First-principles data

compound, symmetry, case, functional, distance between the Be-O neighbours that the load stretches most (at 0% shear strain) [Å], distance between the Be-O neighbours that the load stretches most (at 1.4% shear strain) [Å], distance between the Be-O neighbours that the load stretches most (at 3.5% shear strain) [Å], distance between the Be-O neighbours that the load stretches most (at 7% shear strain) [Å], distance between the Be-O neighbours that the load stretches most (at 10.5% shear strain) [Å], distance between the Be-O neighbours that the load stretches most (at 14% shear strain) [Å]
BeO, "P6₃mc, no. 186", "B4 structure, fully relaxed (pure) shear in the (0001)[11̄00] system", r²SCAN, 1.645, 1.650, 1.658, 1.672, 1.688, 1.706